Computed values

| crystal | symmetry | theory | average QTAIM atomic volume of Co [Å3] | average QTAIM atomic volume of Be [Å3] | average QTAIM atomic volume of Ge [Å3] |
|---|---|---|---|---|---|
| trigonal Be2Co3Ge | P-3m1 | DFT (r2SCAN) | 13.7 | 2.1 | 12.0 |